Calculated properties

At the DFT-PBEsol level, PtCu3 (space group Pm-3m) shows a volume of 12 Å³/atom. At the DFT (r2SCAN) level, Si5TaTi4 (space group P4/mmm, No. 123) shows a volume of 15 Å³/atom.